DFT results

| Crystal | Symmetry | Case | Method | Remark | Result | experiment |
|---|---|---|---|---|---|---|
| Ti lattice-matched in-plane to an Au(110) substrate | - | - | PBEsol | the same calculation in r2SCAN+rVV10 missed its lab check on wetting | film growth energy per atom for ML 1 with unstrained bulk metal as the reference (negative sign = wetting) -0.05 eV; formation energy per atom of monolayer 2 relative to the unstrained bulk metal 0.30 eV; formation energy per atom of monolayer 3 relative to the unstrained bulk metal -0.44 eV; first-monolayer wetting energy per unit area relative to the bulk metal (negative = wetting) -0.07 J/m²; binding energy per atom of the first monolayer relative to free atoms (positive = bound) 5.87 eV; energy per atom to bury the first monolayer beneath the top substrate layer -0.80 eV | - |
| Rh(111) with one Rh atom 4.3 Å below the surface replaced by Ag | - | - | RPBE on rescaled rev-vdW-DF2 geometries | the same calculation in rev-vdW-DF2 missed its lab check on pure metals | E_f(Ag_Rh) with respect to solid Ag and Rh 1.21 eV | - |
| Al0.67Sc0.33N (wurtzite), Gd content 4.17% of cation sites | - | stress-free, single Al30Sc16Gd2N48 special quasirandom structure, collective polarization reversal through the hexagonal-BN-like intermediate | PBEsol | not checked against measurements | energy barrier for polarization reversal 65.6 meV per formula unit; energy difference between the reversed and initial states at fixed dopant positions 2.5 meV per formula unit | - |
| H-terminated Si(100)-(2×1) (one H per dimer atom) | - | C atom (in C4H10Al; bonded to 3 H and C; one of 2 alike) of the adsorbed product of the step Si-H* + AlEt3 → Si-AlEt2* + C2H6, surface coverage 0.85 nm⁻² | HSE06 ΔSCF on r2SCAN+rVV10 geometries | not checked against measurements; the product may have lower forms | C 1s BE shift from gas-phase Et3Al (reference atom: C bonded to 3 H and C) -0.86 eV | - |
| La2 Rh7 | R-3m, #166 | r2SCAN-optimized geometry | HSE06 + Boltzmann transport with a constant mean free path | the same calculation in r2SCAN missed its lab check; so anisotropic that a polycrystal's value can lie far from the mean | 295 K ordinary Hall coeff. (low field, B along a, − for electrons, + for holes) 0.545 ×10⁻¹⁰ m³/C; ordinary part of the weak-field Hall coefficient at 295 K for H//c (R_H < 0 if electron-like) 2.45 ×10⁻¹⁰ m³/C; low-field ordinary Hall constant at 295 K, averaged over field directions (positive if hole-like) 1.18 ×10⁻¹⁰ m³/C | - |
| interstitial nitrogen impurity at the (111) twin plane of NiSi (MnP prototype) | - | areal solute density 2.63 atoms/nm² | r2SCAN + Landauer transport | this method missed its lab check on pure metals' clean boundaries; the functionals differ widely on the added resistance; may not be converged | solute-induced increase in specific grain boundary resistance -0.12 fΩ m²; specific resistance 1.43 fΩ m²; average probability of electron reflection 46.7 %; ballistic Landauer conductance per unit area 0.3265 ×10¹⁵ S/m² | - |
| hydrogen-containing amorphous carbon (36 at.% H, cell formula C96H54) | - | one CO molecule, one simulation cell's bottleneck, ring of 21 C atoms, centered 1.32 Å from the closest atom of the pristine glass, closest contact O···H = 2.03 Å | r2SCAN on r2SCAN+rVV10 geometries | not checked against measurements; the glass is a bond-switching model; for the intact gas, which may also react with the glass | energy barrier for permeation from the gas phase to the highest saddle point on the most favourable path through the glass 1.46 eV; energy barrier for diffusion along the easiest path through the glass (highest point minus lowest-energy site) 1.58 eV | - |
| rutile-type TiO2 with 2 substitutional Al on the Ti sublattice and 1 vacancy on the O sublattice per 8-formula-unit cell | - | epitaxial (110) film at a biaxial strain of -2%, most stable of the arrangements tested, Cm phase, in the ideal rutile frame with a ≤ b | PBEsol on r2SCAN+rVV10 geometries | not checked against measurements | mean Z*_aa(Al) 3.41 e; average Z*_bb(Al) 3.41 e; Born effective charge along c averaged over all Al ions 3.47 e; mean Z*_aa(Ti) 5.06 e; average Z*_bb(Ti) 5.06 e; Born effective charge along c averaged over all Ti ions 6.26 e | - |
| the reaction CH3CC* → CH2CC* + H* on Si-terminated NbSi2(10-12) | - | - | harmonic transition-state theory on r2SCAN+rVV10//rev-vdW-DF2 | the same calculation in rev-vdW-DF2 missed its lab check on barriers | log10(k_1/s⁻¹), forward step, T = 200 °C 1.3; log10(k_1/s⁻¹), forward step, T = 300 °C 3.3; log10(k_1/s⁻¹), forward step, T = 400 °C 4.7; log10 of the backward rate constant in site⁻¹ s⁻¹ at 300 °C and unit coverages 4.7 | - |
| P/CoAl(110) adlayer system with atomic P on the mixed Al/Co termination | - | 0.91 nm² surface supercell | r2SCAN+rVV10//rev-vdW-DF2 | not checked against measurements; the energy of spin polarization is rev-vdW-DF2's; the slab's lower magnetic state isn't used | average formation energy per adsorbed species at 5.5 per square nanometre, relative to PH3 and H2 in the gas phase -1.51 eV; average formation energy per adsorbed species at 6.6 per square nanometre, relative to PH3 and H2 in the gas phase -1.41 eV; average formation energy per adsorbed species at 8.8 per square nanometre, relative to PH3 and H2 in the gas phase -1.26 eV | - |
| an O vacancy near the interface of Si4O5N2 on Si(001) | - | 2.7 Å into the amorphous Si4O5N2 from interface 2, at a site bonded to 2 Si | HSE06 | one site in one model; this method missed its lab check | isotropic 29Si hyperfine parameter at the most spin-polarized atom in charge state +1 -1178.6 MHz | - |
| gaseous SiH3Cl | - | - | PBE0-D3(BJ) | - | central-atom-to-ligand Si-H distance 1.480 Å; central-atom-to-ligand Si-Cl distance 2.055 Å; central Si atomic charge from intrinsic atomic orbitals 0.70 e; Bader charge of the central Si atom 2.76 e | - |
| clean Mo(110) | - | reaction [C5H4N]* + Mo(NtBu)2(NMe2)2 → NMe2* + [C5H4N]Mo(NtBu)2(NMe2)* (Mo(NtBu)2(NMe2)2 = bis(tert-butylimido)bis(dimethylamido)molybdenum) at a full inhibitor layer of pyridine (bound by pyridine → C5H4N* + ½ H2; 4.6 per nm²), less one molecule per cell,, 1.54 nm² supercell, gas pressure 10 Pa | transition-state theory on optB88-vdW//r2SCAN+rVV10 | not checked against measurements; from a constrained structure, not a true saddle; its electronic state is in doubt; the product can fall back, so it assumes a further step that takes 1 s; with estimated vibrations | log10 of the site-normalized net reaction rate in s⁻¹ at 150 °C, with competing channels neglected -32.2; log10 of the site-normalized net reaction rate in s⁻¹ at 250 °C, with competing channels neglected -29.8; log10 of the site-normalized net reaction rate in s⁻¹ at 350 °C, with competing channels neglected -28.1 | - |
| clean W(110) | - | reaction MoF6 → MoF5* + F* at a full inhibitor layer of acetic acid (bound by AcOH → C2H3O2* + ½ H2; 7.4 per nm²), less one molecule per cell,, 1.48 nm² surface unit cell | r2SCAN+rVV10 | not checked against measurements; a product has no bond to the surface, and might desorb | adsorbed-product state energy with respect to the isolated reactants -2.30 eV | - |
| interstitial H at the metastable form of the coincidence interface of Al-terminated θ-CuAl2(001) with Ta-terminated WC-type TaN(0001) | - | one solute per 1.08 nm² of interface, lattice-matched at 3:15 surface cells with a 15° twist, mismatch strain of 0.1% and -3.7% taken up by TaN | r2SCAN | this method missed its lab check; an idealized interface, with no sites tried inside the TaN; the clean interface may be only metastable; the fracture surfaces are metastable; the host has moments that may be an artifact; the conductor would break within itself first | effect of solute on work of separation, per solute atom, Rice-Wang (positive = cohesion-enhancing, negative = embrittling), CuAl2-side fracture surface carrying the solute -0.25 eV; change in ideal work of separation per unit area on solute segregation, solute remaining on the CuAl2 surface -0.04 J/m² | - |
| splitting of chemisorbed AlH(CH3)F into adsorbed Al(CH3)F and a hydrogen adatom on Al-terminated RuAl(100) | - | - | rev-vdW-DF2 | - | length of the breaking Al-H bond in the transition state 3.67 Å; ν‡ (magnitude of the imaginary frequency, fixed slab) 232 1/cm; net Bader charge of the adsorbate at the transition state -0.48 e; ZPE correction to the forward barrier -0.09 eV | - |
| an isolated pair of neutral Mn and Hg atoms | - | lowest electronic state found, head-on collision, by centre-of-mass energy | scalar-relativistic r2SCAN | not checked against measurements | distance of closest approach at 1000 eV 0.653 Å; distance of closest approach at 3000 eV 0.4725 Å | - |
| CeO2 | Fm-3m | fluorite-type structure | r2SCAN | - | unit-cell edge length a 5.440 Å | a = 5.41 Å (fluorite, X-ray diffraction) |
| amorphous SiO2 with 4.1 OH groups/nm² | - | N atom (in C7H11HfN; bonded to 2 C and Hf; accepting an H bond from O) of the adsorbed product of the step O-H* + O-Hf(C5H5)(NMe2)2* → (O)2Hf(C5H5)(NMe2)* + HNMe2 (earlier: HfCp(NMe2)3 binds at O-H and loses NMe2 as HNMe2), surface coverage 0.69 nm⁻² | HSE06 ΔSCF on r2SCAN+rVV10 geometries | its lab check passed, but had no case like this; one small patch, and a learned potential made the glass; the surface is metastable, as it has a lower form; the product may have lower forms | N 1s XPS binding energy referred to the vacuum level of the surface before adsorption and calibrated to a single measured peak 403.94 eV | - |
| gas-phase dissociative electron attachment e⁻ + MgCpBr → MgBr + Cp⁻ | - | - | PBE0-D3(BJ)//ωB97X-D3(BJ) | not checked against measurements | thermochemical threshold at 0 K 1.73 eV | - |
| zinc-blende Ge0.5Si0.5 | F-43m, #216 | Ga incorporated on the Ge sublattice (Ga_Ge), ordered cell, defect charge -1, defect density 1e20 cm⁻³, scattering by free carriers not included | PBEsol (partly with r2SCAN force constants) + T-matrix and Boltzmann transport | the same calculation in r2SCAN missed its lab check on dopants that give free carriers; the real, disordered material conducts heat much less well | mean rate of pure mass-difference scattering of phonons by defects at 0.5 THz 1.9e-05 ns⁻¹; mean rate of pure mass-difference scattering of phonons by defects at 1 THz 0.00034 ns⁻¹; mean rate of pure mass-difference scattering of phonons by defects at 1.5 THz 0.0021 ns⁻¹; mean rate of pure mass-difference scattering of phonons by defects at 2 THz 0.012 ns⁻¹; mean rate of pure mass-difference scattering of phonons by defects at 3 THz 0.17 ns⁻¹; mean rate of pure mass-difference scattering of phonons by defects at 4 THz 0.18 ns⁻¹ | - |
| Pca2₁ Hf0.5Zr0.5O2 with 12.5% V on cation sites and 6.25% N on anion sites | - | cell and ions relaxed to zero stress, single Hf14Zr14V4O60N4 SQS cell, single-domain state, 1 along the long axis, 3 along P measured from the fluorite phase | HSE06 | not checked against measurements; the polar phase is strongly distorted | piezoelectric stress coefficient e33 -2.23 C m⁻²; piezoelectric stress coefficient e31 -3.34 C m⁻²; piezoelectric stress coefficient e32 -1.38 C m⁻²; piezoelectric stress coefficient e15 -0.62 C m⁻²; piezoelectric stress coefficient e24 0.42 C m⁻² | - |
| clean Al(111) | - | surface Al atom (bonded to 8 Al, and to F of the adsorbate; 0.2 Å above the adsorbate-free surface's top heavy atom; one of 2 alike) beside the adsorbed product of the step MoF6 → MoF5* + F*, surface coverage 0.91 nm⁻² | r2SCAN+rVV10 | the product may have lower forms | minimum Al–Al bond length 2.76 Å; upper end of the Al–Al bond-length range 2.96 Å; interatomic distance of the Al-F bond (substrate to adsorbate) 1.83 Å | - |
| bare α-Al2O3 (0001) substrate | - | surface O atom (bonded to 3 Al, and to Al of the adsorbate; 0.2 Å below the adsorbate-free surface's top heavy atom; one of 3 alike) beside intact adsorbed AlMe3, surface coverage 0.73 nm⁻² | r2SCAN+rVV10 | at best metastable, as a reacted form is lower | shortest O–Al bond 1.78 Å; largest bonded O–Al distance 2.01 Å; interatomic distance of the O-Al bond (substrate to adsorbate) 1.91 Å | - |
| Pt2 Si1 | I4/mmm, #139 | vacant Pt site (Vac_Pt) | r2SCAN | - | relaxation volume V_rel calculated with a supercell of 96 lattice sites -5.8 Å3 | - |
| (Sr, Hf)-codoped w-GaN with Sr on 25% and Hf on 25% of cation sites | - | unstressed, disorder represented by a single Ga24Sr12Hf12N48 quasirandom cell | LDA | not checked against measurements | κ_⊥ (static, perpendicular to c, fixed strain) 12.93; ε_zz (static, z ∥ c) at constant strain 16.18 | - |
| tetragonal (P42/nmc) HfO2 with Ce on 6.25% of the cation sites | - | clamped to the polar phase's (111) plane at +3% biaxial strain, in its own lowest orientation, one quasi-random Hf30Ce2O64 cell | r2SCAN+rVV10 | not checked against measurements; the tetragonal cell is distorted, and is tetragonal only on average | shortest lattice parameter of the pseudocubic cell 5.101 Å; median of the three pseudocubic lattice parameters 5.139 Å; largest pseudocubic lattice parameter 5.244 Å | - |
| a 6-atom Rh cluster on Ir(111) | - | lowest form found, unreacted with the surface | r2SCAN+rVV10 | this method missed its lab check; a larger cell may hold a lower, longer shape | energy gain per atom on clustering of isolated adatoms (positive if clustering is favorable) 0.69 eV; E_detach (one atom to an isolated adatom) 1.04 eV; formation energy per metal atom (reference: bulk metal) 0.61 eV; E_b = (E_slab + n E_atom − E_cluster/slab)/n 5.18 eV; fragmentation energy into adsorbed clusters of 4 and 2 atoms 1.47 eV; fragmentation energy into adsorbed clusters of 3 and 3 atoms 1.21 eV | - |
| gas-phase dissociation FeCpCl(CO)2 → FeCl(CO)2 + Cp | - | - | PBE0-D3(BJ)//ωB97X-D3(BJ) | not checked against measurements; a ground state's spin is unsure | BDE at 0 K 2.47 eV | - |
| gaseous GaMe2(iPr) | - | name: isopropyldimethylgallium | r2SCAN-D4//ωB97X-D3(BJ) | not checked against measurements | IP_ad 7.45 eV | - |
| the gas-phase oxidative addition PtCl2(CO) + HI → PtHCl2I(CO) | - | - | CCSD(T)//ωB97X-D3(BJ) | the same calculation in ωB97M-V missed its lab check on transition metals' reaction enthalpies; a species has a lower, rearranged form | enthalpy change of the reaction at 298 K -45.4 kJ/mol | - |
| Mg1 O1 | Fm-3m, #225 | N interstitial (N_i), under the most favourable growth conditions for the dopant, Δμ_N = -1.03 eV relative to the elemental phase | r2SCAN with HSE06 band edges | a lower state may be missing; not converged with the cell's size; not checked against measurements | E_f(q = +2, E_F = E_VBM) 4.79 eV | - |